Q: What does HSE06 give for the (010) surface plane of monoclinic HfTiO₄ (hafnium titanate) (P2₁/m, #11) (3.6 Å film)?
A: The ionization potential is 8.89 eV.